Computed values

Calculations on an O atom (bonded to 3 In and 1 Ga; 3.07 Å from the defect) at an O vacancy holding one H (charge -1; as H on metal; the missing O was bonded to 2 In and 2 Ga; nearest metals Ga at 1.9 Å, In at 2.1 Å, In at 2.2 Å, Ga at 2.3 Å and Ga at 3.6 Å) in amorphous In-Ga-O with In:Ga = 1:1 with LAK on r2SCAN geometries (remark: such values missed their lab check; a learned potential made the glass; metals trap two of the electrons, and in HSE06 such forms are almost never as stable as charge +1; the sign means little, as η is near 1) yield a NQCC C_Q for ¹⁷O of 1.84 MHz. With r2SCAN with semicore states, we obtain for an O atom (bonded to 2 Ga and 1 Zn at 1.84 to 1.93 Å) in amorphous InGaZnO4 cooled from the melt at 3 K/ps (defect-free, quenched sample 6) (remark: such values missed their lab check; a learned potential made the glass) a NQCC C_Q for ¹⁷O of 5.17 MHz. With LAK on r2SCAN geometries, we obtain for an O atom (bonded to 3 Ga; 2.65 Å from the defect) at an O vacancy holding one H (charge +1; as H on metal; the missing O was bonded to 2 Ga and 1 Zn; nearest metals Zn at 1.9 Å, Ga at 2.0 Å, Ga at 2.5 Å, Ga at 3.1 Å and Ga at 3.2 Å) in amorphous Ga-Zn-O with Ga:Zn = 2:1 (remark: such values missed their lab check; a learned potential made the glass) a NQCC C_Q for ¹⁷O of 6.31 MHz. Calculations on an O atom (bonded to 3 In and 1 Zn; 3.98 Å from the defect) (the higher in coupling of 2 such) at interstitial H (charge +1; as a hydroxyl; nearest metals In at 2.6 Å, In at 2.7 Å, In at 2.7 Å, In at 2.8 Å and In at 2.8 Å) in amorphous In-Zn-O with In:Zn = 5:1 with LAK on r2SCAN geometries (remark: such values missed their lab check; a learned potential made the glass) yield a NQCC C_Q for ¹⁷O of 3.86 MHz. With r2SCAN, we obtain for an O atom (bonded to 1 In and 2 Ga; 1.78 Å from the defect) at interstitial H (charge -1; as a hydroxyl; nearest metals Ga at 2.6 Å, Ga at 2.7 Å, In at 2.7 Å, In at 2.8 Å and In at 3.2 Å) in amorphous multicomponent oxide with In, Ga and Zn cations in a mole ratio of 3:1:1 (remark: such values missed their lab check; a learned potential made the glass; metals trap two of the electrons, and in HSE06 such forms are almost never as stable as charge +1; the sign means little, as η is near 1) a NQCC C_Q for ¹⁷O of 3.70 MHz and an asymmetry parameter η of the electric field gradient tensor of 1. With r2SCAN, we obtain for an O atom (bonded to 3 Ga; to 1 In and 2 Ga without the defect; 3.62 Å from the defect) at interstitial H (charge +1; as a hydroxyl; nearest metals Ga at 2.3 Å, Ga at 2.5 Å, Ga at 2.5 Å, Ga at 2.9 Å and Zn at 3.0 Å) in amorphous In-Ga-Zn oxide (In:Ga:Zn = 2:3:1) (remark: such values missed their lab check; a learned potential made the glass; includes a lasting rearrangement of the glass) a NQCC C_Q for ¹⁷O of 4.94 MHz and an asymmetry parameter η of the electric field gradient tensor of 0.63. With LAK on r2SCAN geometries, we obtain for an O atom (bonded to 2 In and 2 Zn; 3.21 Å from the defect) at an O vacancy with one H 2.2 Å away (charge -1; as H on metal; the missing O was bonded to 1 In and 3 Zn; the metals nearest to the vacant site are Zn at 1.6 Å, In at 1.9 Å, Zn at 2.1 Å, Zn at 2.2 Å and Zn at 3.2 Å) in amorphous In-Zn-O with In:Zn = 1:3 (remark: such values missed their lab check; a learned potential made the glass; the structure isn't a minimum in HSE06; it may ionize in a larger cell; metals trap two of the electrons, and in HSE06 such forms are almost never as stable as charge +1) a NQCC C_Q for ¹⁷O of -2.88 MHz. Calculations on an O atom (bonded to 3 In; 2.92 Å from the defect) at an O vacancy (charge +2; the missing O was bonded to 3 In and 1 Zn; nearest metals Zn at 2.1 Å, In at 2.5 Å, In at 2.6 Å, In at 2.8 Å and Zn at 3.1 Å) in amorphous multicomponent oxide with In, Ga and Zn cations in a mole ratio of 5:1:3 with r2SCAN (remark: such values missed their lab check; a learned potential made the glass; includes a lasting rearrangement of the glass) yield a NQCC C_Q for ¹⁷O of 4.51 MHz and an asymmetry parameter η of the electric field gradient tensor of 0.70.